DFT results

## Cu2MgSiSe3S (Cm)
HSE06 hybrid DFT results
calculated lowest direct bandgap: 2.27 eV
calculated SOC-corrected band gap: 2.23 eV

## InAl₂P₃ (Cc, #9)
HSE06 hybrid DFT results
calculated lowest direct bandgap: 2.51 eV
calculated SOC-corrected band gap: 2.29 eV
ρ_calc: 3.29 g/cc
decomposition energy (negative if stable): 5 meV per atom

## AgZn₂InS₄ (I4̄2m, #121)
HSE06 hybrid DFT results
calculated lowest direct bandgap: 2.21 eV

## NaMgScMoO₆ (P2₁, #4)
HSE06 hybrid DFT results
calculated lowest direct bandgap: 4.19 eV